DD-r2SCAN predicts that the Sn-Te pair (SnSi–TeSi) in Si (net spin 1 μB at charge +1 and 0 μB at charge 0) (remark: depends on the cell's size) has a (+/0) CTL above the VBM of 0.99 eV and a (+/0) CTL below the CBM of 0.15 eV.

TASK predicts that a Si vacancy near the interface of SiO2 on relaxed Si0.5Ge0.5(001) (1.8 Å into the Si0.5Ge0.5 from interface 2, at a site bonded to 1 Ge + 1 O + 2 Si) (remark: one site in one model; one charge is only metastable; the defect moves or rebonds away from this site; includes a wider rearrangement of the stack; not converged with the cell's size; the same calculation in HSE06 missed its lab check) has a thermodynamic charge-state transition energy (+1/0) from the valence band top of Si0.5Ge0.5 of -0.23 eV.

RPBE predicts that an individual Ta adatom on Co(0001) at +1.5% (tensile) in-plane biaxial strain has a closest Co separation at the diffusion saddle point (lowest-barrier hop) of 2.24 Å, a vertical distance above the clean surface's outermost atom at the saddle of the minimum-barrier hop of 1.71 Å, a Bader charge at the transition state of the lowest-barrier hop of 0.65 e and an unsigned Hirshfeld spin moment of the adatom in the transition state for the easiest hop of 0.86 μ_B.

rev-vdW-DF2//r2SCAN+rVV10 predicts that the removal of one surface atom as Ta(g) on initially clean (100) surface of cubic TaN after 1.3 N per nm² were each replaced by 2 O (0.77 nm² cell) (remark: not checked against measurements; a rebuilt layer, which a real surface needn't reach; an upper bound; r2SCAN+rVV10's magnetism here may be an artefact; the starting surface has a lower form) has a ΔE_removal at the most favorable site found, with any ligands drawn from the surface of 12.97 eV.

DFT (r2SCAN) gives an In atom (bonded to 6 O; 2.78 Å from the defect) at an O vacancy (charge +2; the missing O was bonded to 1 In, 1 Ga and 2 Zn; nearest metals Ga at 1.9 Å, Zn at 2.3 Å, Zn at 2.3 Å, In at 2.8 Å and Zn at 3.4 Å) in amorphous In-Ga-Zn-O (In:Ga:Zn = 1:3:2) (remark: not checked against measurements; a learned potential made the glass; without the cell's charged background, about 0.2 eV higher per unit of positive charge; with the core hole its sign may differ) an initial-state indium 1s core-electron binding energy minus its mean value in the film without defects of -0.19 eV and an initial-state chemical shift of the In 1s XPS binding energy from the same atom's defect-free value of -0.34 eV.

r2SCAN-D4/SMD//B3LYP-D4 with 12 explicit outer waters predicts that the formation of [Sc(C2H4NO2)2(H2O)3]⁺ from [Sc(C2H5NO2)(OH)(H2O)4]²⁺ and C2H4NO2⁻ with release of 2 H2O in aqueous solution (ligand, in any protonation state: glycinate) (remark: the same calculation in ωB97M-V/SMD missed its lab check; the method's mean absolute error on like measurements is 2.9 log units) has a decadic logarithm of the complexation constant at 25 °C of 4.3.

a collision-limit estimate on ωB97M(2)//PBE0-D3(BJ) gives the gas-phase reaction AlMeCl2(AsH3) → AlMeCl2 + AsH3 (remark: not checked against measurements; at the collision or kT/h limit) a log10 of an upper bound on the high-pressure rate constant in s⁻¹ at 300 °C of 13.1.

r2SCAN+rVV10 predicts that one Sn atom on free-standing monolayer 1H-MoS2 with Re in place of one Mo (at the transition state for passing through) has a r_min(Sn–Mo) of 2.65 Å and an energy cost of deforming the sheet of 8.12 eV.

DFT (r2SCAN) gives Li incorporated on the Zr sublattice (LiZr) in ordered Hf0.5Zr0.5O2 (P-1) (an ordered alloy) a number of unpaired electrons (q = -1) of 0.0, a number of unpaired electrons (q = -2) of 1 and a number of unpaired electrons (q = -3) of 0.0.

HSE06 on r2SCAN geometries gives an O atom (bonded to 1 In and 2 Ga; 3.63 Å from the defect) at interstitial H (charge +1; as a hydroxyl; nearest metals Ga at 2.3 Å, Ga at 2.4 Å, In at 2.5 Å, Ga at 3.0 Å and In at 3.0 Å) in amorphous In-Ga oxide (In:Ga = 1:2) (remark: such values missed their lab check; a learned potential made the glass) a ¹⁷O quadrupolar coupling constant C_Q of 4.84 MHz.

r2SCAN-D4/SMD//B3LYP-D4 predicts that the aqueous oxidation of the Ge-H bond of GeH(SiH3)2-H (a cluster model of SiGe) by H2SO5 (3 further explicit waters, etchant at 1 mol/L, its parts already together, one-step oxidation) (remark: this method missed its lab check; the change with temperature is unreliable; B3LYP-D4 and ωB97M-V disagree, so the saddle may be misplaced; ωB97M-V's barriers for Ge and SiGe are far above those from measured etch rates) has a log10(k_Eyring/s⁻¹) per bond at 80 °C with 1 mol/L pre-associated etchant of 1.0 and a log10(k_Eyring/s⁻¹) per bond at 130 °C with 1 mol/L pre-associated etchant of 1.4.

ωB97X-D3(BJ) predicts that the gas-phase oxidative addition WCp2 + SiH2Cl2 → W(SiH2Cl)Cp2Cl has a Si···Cl distance for the cleaved bond in the product of 2.88 Å, a Si–Cl Mayer bond order in the product (broken bond) of 0.12, a length of the newly formed W–Si bond in the product of 2.50 Å, a BO_Mayer(W–Si) of the new bond in the product of 0.85, a length of the newly formed W–Cl bond in the product of 2.46 Å and a BO_Mayer(W–Cl) of the new bond in the product of 0.80.

PBE0-D3(BJ)//ωB97X-D3(BJ) predicts that the gas-phase oxidative addition RhCp(CO) + HF → RhHCpF(CO) (remark: the same calculation in ωB97M-V missed its lab check on activation energies) has an enthalpic barrier at 298 K from infinitely separated reactants along the singlet reaction path of 7.1 kJ mol⁻¹.

harmonic transition-state theory on optB88-vdW//rev-vdW-DF2 predicts that the reaction Ni(iPr-dad)2* → Ni(CH3CH(CH3)NCHCHNC(CH3)CH3)(iPr-dad)* + H* on Al/Ni-terminated NiAl(110) precovered with 0.6 iPr-dad per nm² (1.64 nm² cell, iPr-dad: 1,4-diisopropyl-1,4-diazabutadiene) (remark: the same calculation in rev-vdW-DF2 missed its lab check on clean surfaces' barriers; may be too fast, as any rise to the separated fragments isn't counted) has a log10 of the forward rate coefficient in s⁻¹ at 200 °C of 4.7, a log10 of the forward rate coefficient in s⁻¹ at 300 °C of 6.0 and a log10 of the forward rate coefficient in s⁻¹ at 400 °C of 6.8.

HSE06 on r2SCAN geometries gives an O atom (bonded to 2 In, 1 Ga and 1 Zn; 2.28 Å from the defect) at interstitial H (charge -1; as a hydroxyl; nearest metals Zn at 2.5 Å, Zn at 2.8 Å, In at 2.8 Å, In at 2.8 Å and Zn at 2.8 Å) in amorphous In-Ga-Zn oxide (In:Ga:Zn = 5:1:3) (remark: such values missed their lab check; a learned potential made the glass; it may ionize in a larger cell; metals trap two of the electrons, and in HSE06 such forms are almost never as stable as charge +1; includes a lasting rearrangement of the glass) a ¹⁷O quadrupolar coupling constant C_Q of -1.75 MHz.

DFT (r2SCAN) gives a Ga atom (bonded to 4 O; 3.35 Å from the defect) at interstitial H (charge -1; as a hydroxyl; nearest metals Ga at 2.6 Å, In at 2.7 Å, Ga at 2.8 Å, Ga at 2.9 Å and Ga at 3.2 Å) in a-In-Ga-O (cation ratio In:Ga = 1:5) (remark: not checked against measurements; a learned potential made the glass; metals trap two of the electrons, and in HSE06 such forms are almost never as stable as charge +1; includes a lasting rearrangement of the glass; without the cell's charged background, about 0.2 eV higher per unit of positive charge; with the core hole its sign may differ) an initial-state gallium 1s core-electron binding energy minus its mean value in the film without defects of 0.41 eV and an initial-state chemical shift of the Ga 1s XPS binding energy from the same atom's defect-free value of 0.10 eV.